Task: estimate the LDA result for CrB-type zirconium monosilicide (remark: doubtful).
Answer: average electron speed at the Fermi level 4.894 10⁵ m/s

Q: What does r2SCAN give for a neutral missing Ta atom (V$_{Ta}$) in AlB2-type tantalum diboride (supercell size: 24 atoms)?
A: The electronic density of states near the Fermi level (within about 0.4 eV) is 0.212 states/eV per atom.

Q: What does optB88-vdW give for body-centered cubic columbium(111) surface (4.8 Å slab)?
A: The electronic density of states near the Fermi level (within about 0.2 eV) is 0.917 states/eV per atom.

Q: What does HSE06@PBE give for GeSiO$_{4}$(001) surface (P2$_{1}$/c) (7.1 Å slab)?
A: The calculated band gap is 4.86 eV.

Task: estimate the PBEsol result for a neutral missing C atom (V$_{C}$) (site 2 of 2) in CSi$_{3}$ (P3m1) (-0.5% biaxial strain in the (0001) plane, 32-atom supercell) (remark: doubtful: a label or description may not fit the structure that was computed).
Answer: electronic density of states near the Fermi level (within about 0.4 eV) 0.190 states/eV per atom

Q: What does PBE give for a neutral missing O atom (V$_{O}$) (4-fold site) in Rb$_{2}$Hf$_{2}$O$_{5}$ (P4/mmm) (supercell size: 36 atoms)?
A: The mean outward NN displacement Δr around the defect is 0.096 Å and the maximum atomic displacement in the host lattice is 0.176 Å.

Task: estimate the MACE-MPA-0 (machine-learned potential) result for Nb$_{2}$CrMnP$_{2}$ (Pmn2$_{1}$).
Answer: average volume per atom 13.3 Å^3/atom

Task: estimate the PET-OMat-S (machine-learned potential) result for Ca$_{2}$I$_{3}$Br (C2/m).
Answer: shear sound speed (polycrystalline) 1.493 km s⁻¹ and Debye temperature from elastic constants 143.7 K